Relaxed structures from a DFT study of a vacancy of N in BN (P63/mmc)

They can include metastable forms and reference structures, such as a clean host or a free molecule. Learned potentials proposed many of the starting structures, and made any amorphous part.

A periodic cell (B84N83, charge -1), relaxed in HSE06:
167
Lattice="-8.764 6.5056 -6.661 -8.764 6.5056 6.661 8.764 6.5056 -6.661" pbc="T T T"
B -1.254 12.283 -11.66
N -1.253 13.731 -11.659
N -0.001 11.563 -11.641
B 3.773 9.329 -8.368
B -6.272 9.389 -8.323
B -3.76 9.381 -8.323
B -1.248 9.369 -8.328
B 1.265 9.353 -8.341
N -5.017 10.11 -8.325
N -2.504 10.098 -8.327
N 0.009 10.086 -8.331
N 2.52 10.069 -8.344
B -2.51 11.546 -8.327
B 0.006 11.534 -8.323
B -5.029 11.559 -8.335
N -6.287 12.286 -8.347
N -3.768 12.274 -8.331
N -1.251 12.263 -8.324
B -6.309 13.737 -8.332
B -3.776 13.721 -8.323
B -1.251 13.71 -8.316
N -5.037 14.445 -8.314
N -2.511 14.435 -8.32
B -5.048 15.891 -8.293
N -6.31 16.611 -8.256
N -2.505 11.567 -5.061
N -6.261 5.058 -4.981
N -3.757 5.059 -5
N -1.252 5.058 -5.009
N 1.252 5.057 -4.992
N 3.756 5.057 -4.977
N 6.259 5.056 -4.997
B -7.515 5.78 -4.981
B -5.009 5.782 -4.986
B -2.505 5.784 -5.003
B 0 5.782 -5.003
B 2.506 5.78 -4.992
B 5.01 5.777 -4.998
N -7.513 7.227 -4.978
N -5.009 7.227 -4.981
N -2.505 7.227 -5.006
N 0.001 7.226 -5.012
N 2.505 7.226 -5.002
N 5.008 7.225 -5.005
B -8.765 7.949 -4.991
B -6.26 7.95 -4.979
B 1.252 7.949 -5.004
B 3.756 7.948 -5.004
B 6.26 7.948 -5.006
B -3.755 7.953 -4.986
B -1.252 7.953 -5.004
N -8.765 9.395 -4.995
N -6.26 9.395 -4.986
N -3.756 9.396 -4.99
N -1.25 9.394 -5.029
N 1.252 9.394 -5.004
N 3.756 9.394 -5
B -10.016 10.118 -5.003
B -7.512 10.118 -4.995
B -5.005 10.118 -4.995
B -2.501 10.12 -4.986
B -0.003 10.116 -5.009
B 2.502 10.117 -4.995
N -10.017 11.563 -5.001
N -7.512 11.563 -5.004
N -5.008 11.563 -5.02
N -0.001 11.563 -5.01
B -8.764 12.287 -5.003
B -6.259 12.286 -5.011
B -3.754 12.286 -5.034
B -1.254 12.285 -5.027
N -8.764 13.731 -4.997
N -6.26 13.732 -5.012
N -3.756 13.733 -5.033
N -1.253 13.733 -5.021
B -10.017 14.458 -4.985
B -7.513 14.455 -5.001
B -5.008 14.455 -5.016
B -2.505 14.455 -5.023
N -10.015 15.899 -4.964
N -7.512 15.899 -4.986
N -5.009 15.901 -5.005
B -8.768 16.621 -4.989
B -6.262 16.623 -4.992
B -2.412 11.37 -1.984
N -3.691 12.164 -1.853
B -0.084 7.276 -1.759
N -1.341 8.006 -1.839
B -3.718 13.626 -1.782
N -2.496 14.401 -1.758
B -2.501 2.838 -1.731
B -0.007 2.861 -1.688
N -3.752 3.563 -1.714
N -1.257 3.579 -1.718
N 1.236 3.608 -1.679
B -6.246 5.017 -1.667
B -3.753 5.015 -1.704
B -1.264 5.033 -1.737
B 1.217 5.066 -1.7
N -7.501 5.747 -1.651
N -5 5.746 -1.67
N -2.512 5.742 -1.738
N -0.038 5.796 -1.738
B -2.512 7.197 -1.733
N 1.197 7.956 -1.671
B -11.273 9.375 -1.652
B -1.561 9.551 -1.676
B -4.95 11.496 -1.667
N -8.744 12.25 -1.652
N -6.222 12.231 -1.669
N -1.246 12.235 -1.724
N -11.261 12.261 -1.651
B -11.263 13.709 -1.654
B -8.749 13.696 -1.666
B -6.235 13.674 -1.7
B -1.252 13.674 -1.71
N -12.518 14.438 -1.651
N -10.006 14.426 -1.664
N -7.493 14.411 -1.683
N -4.977 14.38 -1.729
B -7.494 7.198 -1.623
B -4.984 7.203 -1.619
N -8.753 7.921 -1.637
N -6.24 7.917 -1.58
N -3.737 7.922 -1.591
B -8.736 9.367 -1.633
B -6.186 9.364 -1.555
B 1.148 9.403 -1.579
N -12.536 10.098 -1.644
N -10.004 10.089 -1.649
N -7.468 10.08 -1.611
B -15.035 11.547 -1.597
B -12.522 11.544 -1.639
B -10.003 11.535 -1.65
B -7.479 11.523 -1.638
B -0.003 11.543 -1.593
N -13.773 12.27 -1.624
B -13.774 13.717 -1.638
N -15.026 14.446 -1.643
N -4.907 10.071 -1.48
N -0.111 10.125 -1.498
B -3.587 9.363 -1.335
N -11.269 9.396 1.645
N -2.504 2.889 1.656
B -3.757 3.612 1.661
N -6.261 5.057 1.676
N -3.757 5.057 1.671
B -7.515 5.779 1.673
B -5.01 5.78 1.683
B -2.505 5.783 1.669
N -7.514 7.225 1.681
N -5.01 7.225 1.702
N -2.505 7.226 1.686
B -8.765 7.949 1.665
B -6.261 7.948 1.697
B -3.757 7.95 1.705
N -8.765 9.395 1.666
N -6.262 9.393 1.702
N -3.761 9.392 1.736
B -12.521 10.119 1.654
B -10.017 10.119 1.655
B -7.512 10.118 1.679
B -5.007 10.116 1.705
B -2.505 10.113 1.66
B -7.513 7.207 5.026
N -8.767 7.919 4.995
N -7.509 5.769 5.069

A periodic cell (B84N83, charge +1), relaxed in HSE06:
167
Lattice="-8.764 6.5056 -6.661 -8.764 6.5056 6.661 8.764 6.5056 -6.661" pbc="T T T"
B -1.246 12.304 -11.657
N -1.226 13.718 -11.657
B -6.26 9.398 -8.324
B -3.757 9.397 -8.33
B -1.253 9.397 -8.336
B 1.253 9.397 -8.336
B 3.757 9.397 -8.33
N -5.008 10.121 -8.329
N -2.504 10.121 -8.34
N 0 10.121 -8.349
N 2.504 10.121 -8.34
B -5.008 11.566 -8.329
B -2.505 11.566 -8.336
B 0 11.566 -8.341
N -6.26 12.289 -8.325
N -3.756 12.289 -8.334
N -1.252 12.289 -8.349
B -6.259 13.734 -8.324
B -3.756 13.735 -8.329
B -1.252 13.736 -8.336
N -5.007 14.458 -8.325
N -2.504 14.458 -8.334
B -5.007 15.903 -8.322
N -6.26 16.626 -8.313
N -6.298 5.073 -4.996
N -3.769 5.079 -4.996
N -1.254 5.08 -4.996
N 1.26 5.079 -4.996
N 3.776 5.079 -4.996
N 6.304 5.073 -4.996
B -7.512 5.798 -4.996
B -5.014 5.804 -4.996
B -2.506 5.802 -4.996
B 0.003 5.802 -4.996
B 2.513 5.802 -4.996
B 5.021 5.804 -4.996
N -7.532 7.213 -4.996
N -5.016 7.24 -4.996
N -2.507 7.246 -4.996
N 0.003 7.247 -4.996
N 2.513 7.246 -4.996
N 5.022 7.24 -4.996
B -8.761 7.973 -4.996
B -6.259 7.959 -4.996
B -3.755 7.97 -4.996
B -1.25 7.97 -4.996
B 1.256 7.97 -4.996
B 3.761 7.97 -4.996
B 6.265 7.959 -4.996
N -8.761 9.404 -4.996
N -6.265 9.401 -4.996
N -3.759 9.412 -4.996
N -1.251 9.415 -4.996
N 1.257 9.415 -4.996
N 3.765 9.412 -4.996
B -10.013 10.134 -4.996
B -7.509 10.134 -4.996
B -5.009 10.134 -4.996
B -2.503 10.138 -4.996
B 0.003 10.139 -4.996
B 2.509 10.138 -4.996
N -10.01 11.58 -4.996
N -7.511 11.58 -4.996
N -5.012 11.581 -4.996
N -2.505 11.584 -4.996
N 0.003 11.585 -4.996
B -8.761 12.302 -4.996
B -6.261 12.307 -4.996
B -3.757 12.305 -4.996
B -1.25 12.307 -4.996
N -8.761 13.758 -4.996
N -6.267 13.76 -4.996
N -3.76 13.753 -4.996
N -1.251 13.754 -4.996
B -10.005 14.477 -4.996
B -7.517 14.477 -4.996
B -5.009 14.473 -4.996
B -2.504 14.476 -4.996
N -5.015 15.924 -4.996
N -9.996 15.953 -4.996
N -7.526 15.953 -4.996
B -8.761 16.642 -4.996
B -6.253 16.639 -4.996
B -2.503 2.893 -1.663
B 0 2.893 -1.66
N -3.756 3.615 -1.667
N -1.252 3.615 -1.661
N 1.252 3.615 -1.661
B -6.259 5.06 -1.675
B -3.755 5.06 -1.668
B -1.252 5.061 -1.664
B 1.252 5.061 -1.664
N -7.512 5.783 -1.688
N -5.008 5.783 -1.673
N -2.504 5.784 -1.664
N 0 5.784 -1.661
B -7.512 7.23 -1.675
B -5.008 7.229 -1.668
B -2.504 7.229 -1.663
B 0 7.229 -1.661
N -8.764 7.952 -1.68
N -6.26 7.952 -1.673
N -3.756 7.952 -1.664
N -1.252 7.952 -1.657
N 1.252 7.952 -1.656
B -11.267 9.398 -1.667
B -8.764 9.399 -1.67
B -6.26 9.398 -1.667
B -3.757 9.397 -1.661
B -1.253 9.397 -1.656
B 1.253 9.397 -1.656
N -12.52 10.121 -1.663
N -10.016 10.121 -1.67
N -7.512 10.121 -1.67
N -5.008 10.121 -1.663
N -2.504 10.121 -1.652
B -15.023 11.566 -1.655
B -12.519 11.566 -1.663
B -10.016 11.567 -1.667
B -7.512 11.567 -1.667
B -5.008 11.566 -1.663
B -2.505 11.566 -1.655
B 0 11.566 -1.651
N -13.772 12.289 -1.657
N -11.268 12.289 -1.666
N -8.764 12.29 -1.67
N -6.26 12.289 -1.666
N -3.756 12.289 -1.657
B -13.772 13.735 -1.662
B -11.268 13.734 -1.668
B -8.764 13.734 -1.67
B -6.259 13.734 -1.668
B -3.756 13.735 -1.662
B -1.252 13.736 -1.655
N -15.024 14.458 -1.657
N -12.52 14.458 -1.667
N -10.016 14.458 -1.674
N -7.512 14.458 -1.674
N -5.007 14.458 -1.667
N -2.503 14.458 -1.657
N 0 10.121 -1.643
N -1.252 12.289 -1.643
N -2.492 2.895 1.665
B -3.748 3.628 1.665
N -6.253 5.078 1.665
N -3.745 5.076 1.665
B -7.507 5.802 1.665
B -5.001 5.799 1.665
B -2.496 5.801 1.665
N -7.506 7.248 1.665
N -4.998 7.247 1.665
N -2.491 7.255 1.665
B -8.761 7.971 1.665
B -6.254 7.97 1.665
B -3.749 7.968 1.665
N -11.271 9.417 1.665
N -8.761 9.417 1.665
N -6.251 9.417 1.665
N -3.743 9.418 1.665
B -12.519 10.139 1.665
B -10.014 10.14 1.665
B -7.507 10.14 1.665
B -5.003 10.139 1.665
B -2.505 10.133 1.665
N -7.512 5.783 5.018
B -7.512 7.23 5.006
N -8.764 7.952 5.01

A periodic cell (B84N83, charge +1), relaxed in HSE06:
167
Lattice="-8.764 6.5056 -6.661 -8.764 6.5056 6.661 8.764 6.5056 -6.661" pbc="T T T"
N 0.009 11.588 -11.658
B -1.246 12.312 -11.658
N -1.245 13.758 -11.658
B -6.26 9.4 -8.323
B -3.756 9.4 -8.317
B -1.25 9.4 -8.317
B 1.254 9.4 -8.323
B 3.757 9.402 -8.328
N -5.007 10.124 -8.313
N -2.503 10.124 -8.304
N 0.001 10.124 -8.313
N 2.505 10.124 -8.324
B -5.008 11.569 -8.316
B -2.503 11.569 -8.312
B 0.002 11.569 -8.316
N -6.259 12.292 -8.318
N -3.755 12.292 -8.304
N -1.251 12.292 -8.304
B -6.259 13.738 -8.323
B -3.755 13.739 -8.316
B -1.251 13.739 -8.316
N -5.007 14.461 -8.318
N -2.503 14.461 -8.312
B -5.007 15.907 -8.324
N -6.259 16.63 -8.329
N -6.248 5.08 -4.996
N -3.749 5.079 -4.996
N -1.25 5.079 -4.995
N 1.249 5.08 -4.996
N 3.757 5.083 -4.997
N 6.265 5.084 -4.997
B -7.503 5.804 -4.997
B -4.999 5.806 -4.996
B -2.499 5.801 -4.995
B 0 5.806 -4.996
B 2.505 5.804 -4.996
B 5.011 5.807 -4.997
N -7.5 7.252 -4.997
N -4.993 7.259 -4.996
N -2.499 7.257 -4.996
N -0.005 7.259 -4.996
N 2.502 7.252 -4.996
N 5.01 7.253 -4.997
B -8.756 7.975 -4.997
B -6.251 7.972 -4.996
B -3.743 7.976 -4.996
B -1.255 7.976 -4.996
B 1.253 7.972 -4.996
B 3.758 7.975 -4.997
B 6.265 7.976 -4.997
N -8.753 9.422 -4.997
N -6.245 9.423 -4.996
N 1.247 9.423 -4.996
N 3.755 9.422 -4.997
N -3.734 9.452 -4.996
N -1.264 9.452 -4.996
B -10.01 10.144 -4.997
B -7.505 10.144 -4.997
B -5.007 10.138 -4.996
B -2.499 10.141 -4.996
B 0.008 10.138 -4.996
B 2.506 10.144 -4.996
N -10.006 11.59 -4.997
N -7.491 11.589 -4.997
N -4.962 11.583 -4.996
N -0.036 11.583 -4.996
B -8.754 12.312 -4.997
B -6.246 12.314 -4.997
B -3.748 12.308 -4.996
B -1.25 12.308 -4.996
N -3.728 13.723 -4.996
N -1.27 13.723 -4.996
N -8.753 13.756 -4.997
N -6.244 13.75 -4.997
B -10.01 14.48 -4.997
B -7.505 14.48 -4.997
B -5.001 14.469 -4.996
B -2.499 14.483 -4.996
N -10.009 15.925 -4.997
N -7.501 15.923 -4.997
N -4.995 15.911 -4.996
B -8.757 16.648 -4.997
B -6.251 16.644 -4.997
B -2.503 2.897 -1.67
B 0 2.896 -1.667
N -3.755 3.619 -1.67
N -1.251 3.619 -1.67
N 1.253 3.618 -1.663
B -6.259 5.064 -1.663
B -3.755 5.064 -1.667
B -1.251 5.064 -1.667
B 1.252 5.064 -1.663
N -7.511 5.787 -1.657
N -5.007 5.787 -1.666
N -2.503 5.787 -1.67
N 0.001 5.787 -1.666
B -7.511 7.232 -1.662
B -5.008 7.232 -1.668
B -2.503 7.232 -1.67
B 0.001 7.232 -1.668
N -8.764 7.955 -1.657
N -6.26 7.955 -1.667
N -3.755 7.956 -1.675
N -1.251 7.956 -1.675
N 1.253 7.955 -1.667
B -11.267 9.402 -1.661
B -8.764 9.402 -1.664
B -6.26 9.4 -1.67
B -3.756 9.4 -1.676
B -1.25 9.4 -1.676
B 1.254 9.4 -1.67
N -12.519 10.124 -1.661
N -10.015 10.124 -1.661
N -7.511 10.124 -1.668
N -5.007 10.124 -1.68
N -2.503 10.124 -1.688
N 0.001 10.124 -1.68
B -15.023 11.569 -1.668
B -12.519 11.57 -1.664
B -10.015 11.57 -1.664
B -7.512 11.569 -1.668
B -5.008 11.569 -1.676
B -2.503 11.569 -1.681
B 0.002 11.569 -1.676
N -13.771 12.293 -1.665
N -11.267 12.293 -1.661
N -8.763 12.293 -1.665
N -6.259 12.292 -1.674
N -3.755 12.292 -1.688
N -1.251 12.292 -1.688
B -13.772 13.738 -1.663
B -11.267 13.738 -1.661
B -8.763 13.738 -1.663
B -6.259 13.738 -1.669
B -3.755 13.739 -1.676
B -1.251 13.739 -1.676
N -15.024 14.461 -1.664
N -12.519 14.461 -1.657
N -10.015 14.461 -1.657
N -7.511 14.461 -1.664
N -5.007 14.461 -1.674
N -2.503 14.461 -1.68
N -2.499 2.916 1.664
B -3.753 3.639 1.664
N -6.272 5.083 1.664
N -3.756 5.084 1.664
B -7.517 5.809 1.665
B -5.009 5.807 1.664
B -2.499 5.807 1.664
N -7.519 7.245 1.665
N -5.009 7.251 1.664
N -2.499 7.251 1.664
B -8.761 7.964 1.665
B -6.257 7.974 1.664
B -3.752 7.975 1.664
N -11.263 9.409 1.666
N -8.768 9.406 1.665
N -6.261 9.417 1.665
N -3.753 9.42 1.664
B -12.515 10.139 1.665
B -10.011 10.139 1.666
B -7.512 10.139 1.665
B -5.005 10.143 1.664
B -2.499 10.143 1.664
N -7.511 5.787 4.987
B -7.511 7.232 4.992
N -8.764 7.955 4.987

A periodic cell (B84N83, net moment 1 μB), relaxed in HSE06:
167
Lattice="-8.764 6.5056 -6.661 -8.764 6.5056 6.661 8.764 6.5056 -6.661" pbc="T T T"
N -0.001 11.563 -11.654
B -1.253 12.286 -11.656
N -1.253 13.732 -11.658
B 3.772 9.348 -8.348
B -6.267 9.392 -8.32
B -3.758 9.383 -8.323
B -1.248 9.374 -8.329
B 1.262 9.365 -8.338
N -5.013 10.111 -8.323
N -2.503 10.101 -8.326
N 0.008 10.092 -8.332
N 2.519 10.082 -8.338
B -2.507 11.547 -8.327
B 0.003 11.539 -8.327
B -5.019 11.557 -8.33
N -6.276 12.283 -8.339
N -3.763 12.274 -8.33
N -1.251 12.266 -8.327
B -6.282 13.729 -8.339
B -3.766 13.72 -8.329
B -1.254 13.712 -8.325
N -5.023 14.445 -8.329
N -2.508 14.437 -8.327
B -5.022 15.89 -8.32
N -6.28 16.614 -8.307
N -6.261 5.058 -4.991
N -3.757 5.058 -4.996
N -1.253 5.058 -5.002
N 1.251 5.058 -4.996
N 3.755 5.058 -4.985
N 6.259 5.057 -4.989
B -7.513 5.781 -4.99
B -5.009 5.781 -4.99
B -2.505 5.782 -4.999
B -0.001 5.781 -5.002
B 2.504 5.781 -4.996
B 5.008 5.78 -4.992
N -7.513 7.227 -4.987
N -5.008 7.227 -4.985
N -2.505 7.227 -5
N 0 7.226 -5.008
N 2.504 7.226 -5.005
N 5.008 7.226 -5.002
B -8.765 7.949 -4.993
B -6.26 7.95 -4.986
B 1.252 7.949 -5.008
B 3.756 7.949 -5.003
B 6.259 7.949 -5.001
B -3.756 7.951 -4.991
B -1.253 7.95 -5.008
N -8.765 9.395 -4.995
N -6.26 9.395 -4.988
N -3.756 9.395 -4.992
N -1.252 9.395 -5.018
N 1.252 9.395 -5.006
N 3.756 9.395 -5.002
B -10.017 10.118 -4.999
B -7.512 10.118 -4.995
B -5.008 10.118 -4.994
B -2.504 10.119 -5.002
B -0.001 10.118 -5.01
B 2.503 10.118 -5
N -10.017 11.563 -5
N -7.513 11.564 -5.001
N -5.009 11.563 -5.004
N -2.505 11.565 -5.02
N -0.001 11.563 -5.003
B -8.765 12.287 -5.002
B -6.261 12.286 -5.005
B -3.756 12.286 -5.011
B -1.253 12.286 -5.009
N -8.765 13.732 -5.002
N -6.261 13.732 -5.008
N -3.757 13.732 -5.01
N -1.253 13.732 -5.003
B -10.017 14.456 -4.991
B -7.513 14.455 -5.004
B -5.009 14.455 -5.007
B -2.505 14.455 -5.006
N -10.017 15.9 -4.987
N -7.513 15.901 -5
N -5.009 15.901 -5.002
B -8.766 16.623 -4.995
B -6.261 16.624 -4.998
N -1.31 8.017 -1.761
B -1.355 9.499 -1.763
B -2.44 11.412 -1.789
N -3.703 12.177 -1.763
B -2.501 2.856 -1.687
B -0.006 2.872 -1.668
N -3.749 3.582 -1.683
N -1.257 3.596 -1.683
N 1.239 3.611 -1.668
B -6.251 5.027 -1.666
B -3.753 5.034 -1.674
B -1.261 5.049 -1.695
B 1.23 5.064 -1.681
N -7.505 5.753 -1.66
N -5.002 5.76 -1.659
N -2.508 5.772 -1.688
N -0.026 5.801 -1.699
B -2.512 7.223 -1.678
B -0.044 7.263 -1.719
N -8.761 7.925 -1.657
N 1.224 7.953 -1.687
B -11.27 9.378 -1.664
B -8.756 9.371 -1.659
B 1.218 9.394 -1.651
N -12.526 10.102 -1.661
N -10.011 10.096 -1.665
N -7.497 10.09 -1.654
B -12.518 11.549 -1.657
B -10.009 11.542 -1.665
B -7.497 11.535 -1.665
B -4.985 11.522 -1.673
N -6.239 12.25 -1.683
N -1.248 12.233 -1.653
N -11.263 12.268 -1.662
N -8.752 12.261 -1.668
B -13.772 13.722 -1.652
B -11.264 13.715 -1.662
B -8.754 13.707 -1.673
B -6.243 13.694 -1.694
B -3.724 13.652 -1.723
B -1.252 13.69 -1.661
N -12.518 14.442 -1.658
N -10.008 14.433 -1.668
N -7.497 14.424 -1.683
N -4.98 14.396 -1.702
N -2.497 14.412 -1.696
B -7.509 7.199 -1.647
B -5.004 7.208 -1.624
N -6.255 7.924 -1.621
N -3.749 7.945 -1.576
B -6.243 9.366 -1.619
N -4.976 10.087 -1.568
N -0.043 10.125 -1.638
B -15.022 11.553 -1.641
B 0.017 11.559 -1.637
N -13.769 12.275 -1.649
N -15.025 14.45 -1.65
B -3.738 9.371 -1.402
N -2.505 2.889 1.66
B -3.757 3.612 1.662
N -6.261 5.057 1.67
N -3.757 5.058 1.669
B -7.513 5.78 1.669
B -5.009 5.78 1.677
B -2.505 5.781 1.669
N -7.513 7.226 1.677
N -5.009 7.226 1.689
N -2.505 7.226 1.678
B -8.765 7.949 1.668
B -6.261 7.949 1.687
B -3.757 7.949 1.695
N -11.269 9.395 1.658
N -8.765 9.395 1.668
N -6.261 9.394 1.688
N -3.759 9.394 1.712
B -12.521 10.118 1.66
B -10.017 10.118 1.662
B -7.513 10.118 1.674
B -5.009 10.118 1.694
B -2.506 10.117 1.676
N -7.503 5.775 5.028
B -7.509 7.218 5.018
N -8.768 7.926 5.009
